SCAN run on TaVMoRu (space group F-43m, #216) finished: D(E) averaged from about 0.2 eV below to about 0.2 eV above EF = 0.401 states/eV per atom
LDA run on Al3BP3Sb (space group P3m1, #156), at 2 GPa finished: D(E) averaged from about 0.2 eV below to about 0.2 eV above EF = 0.152 states/eV per atom
HSE06 run on Co2AgGa2 (space group P-3m1, #164) finished: D(E) averaged from about 0.2 eV below to about 0.2 eV above EF = 0.270 states/eV per atom, spin polarization P close to the Fermi level = -11.72 %, max. atomic spin moment ms = 1.993 Bohr magnetons
r2SCAN-L run on HfPdCuIn (space group F-43m, #216), +4.5% (110) biaxial strain, out-of-plane dimension fixed finished: D(E) averaged from about 0.2 eV below to about 0.2 eV above EF = 0.440 states/eV per atom, average Fermi velocity = 5.006 10⁵ m/s, E_strain = 58.65 meV atom⁻¹, average in-plane stress (σxx + σyy)/2 (tensile > 0) = 11.09 GPa
MS0 run on Nb3CN2 (space group I4/mmm, #139) finished: D(E) averaged from about 0.2 eV below to about 0.2 eV above EF = 0.432 states/eV per atom
GGA-PBEsol run on β-Sn (space group I41/amd) finished: D(E) averaged from about 0.2 eV below to about 0.2 eV above EF = 0.463 states/eV per atom, average Fermi velocity = 12.85 10⁵ m/s, unscreened plasma energy averaged over polarisation directions = 9.112 eV, ωp (basal plane) = 9.427 eV, Drude plasma energy ħω_p along the c axis = 8.448 eV, ⟨ρλ⟩ (orientational average) = 8.363 10⁻¹⁶ Ω m²
HSE06 run on Mg2ScPb (space group P4/mmm), on the lattice of Mg2ScSn finished: D(E) averaged from about 0.2 eV below to about 0.2 eV above EF = 0.300 states/eV per atom, average Fermi velocity = 7.817 10⁵ m/s
r²SCAN run on Ti5Pt3 (space group Cmmm) finished: D(E) averaged from about 0.2 eV below to about 0.2 eV above EF = 1.139 states/eV per atom
LDA run on HfTiMoCu (space group P4mm, #99), lattice parameters set to HfTiMoPd values finished: D(E) averaged from about 0.2 eV below to about 0.2 eV above EF = 0.961 states/eV per atom, average Fermi velocity = 3.375 10⁵ m/s
GGA-PBEsol run on SrAgSi3 (space group I4mm, #107), +2.4% isotropic strain within the (110) plane finished: D(E) averaged from about 0.2 eV below to about 0.2 eV above EF = 0.233 states/eV per atom, E_strain = 8.439 meV atom⁻¹, average in-plane stress (σxx + σyy)/2 (tensile > 0) = 2.896 GPa
PBEsol+U run on SrIrCuZn (space group R3m) finished: D(E) averaged from about 0.2 eV below to about 0.2 eV above EF = 0.446 states/eV per atom, average Fermi velocity = 4.788 10⁵ m/s
HSE06 run on Cr2Zn (space group I4/mmm, #139), lattice parameters set to Cr2Al values finished: D(E) averaged from about 0.2 eV below to about 0.2 eV above EF = 0.404 states/eV per atom, average Fermi velocity = 3.611 10⁵ m/s
GGA-PBEsol run on Hf4CuGeN2 (space group P-6m2, #187) finished: D(E) averaged from about 0.2 eV below to about 0.2 eV above EF = 0.361 states/eV per atom, shear modulus (VRH average) = 83.82 GPa, VRH Young's modulus = 217.1 GPa, elastic stiffness constant C11 = 286.3 GPa, elastic stiffness constant C12 = 118.4 GPa, elastic stiffness constant C13 = 124.2 GPa
BLYP run on Ca2Au (space group Cmce), +1% uniaxial strain along [100], other dimensions held finished: D(E) averaged from about 0.2 eV below to about 0.2 eV above EF = 0.832 states/eV per atom
r²SCAN run on Ca2LaLu (space group P4mm, #99) finished: D(E) averaged from about 0.2 eV below to about 0.2 eV above EF = 1.223 states/eV per atom, average Fermi velocity = 1.603 10⁵ m/s, unscreened plasma energy averaged over polarisation directions = 1.916 eV, ωp (basal plane) = 1.977 eV, Drude plasma energy ħω_p along the c axis = 1.787 eV, ⟨ρλ⟩ (orientational average) = 34.10 10⁻¹⁶ Ω m²
r²SCAN run on YCo2SiAs (space group I4mm, #107) finished: D(E) averaged from about 0.2 eV below to about 0.2 eV above EF = 0.434 states/eV per atom, spin polarization P close to the Fermi level = 7.93 %, max. atomic spin moment ms = 0.802 Bohr magnetons